gaseous SeS, name: selenium monosulfide by CCSD(T)//ωB97X-D3(BJ) -> EA_ad 1.82 eV
gaseous HfCp2(OH), name: bis(cyclopentadienyl)(hydroxo)hafnium by B2GP-PLYP-D3(BJ)//ωB97X-D3(BJ) (remark: not checked against measurements; more diffuse functions might bind the anion more; the ion is at best metastable) -> EA_ad 0.08 eV, vertical detachment energy (VDE) of the anion 0.19 eV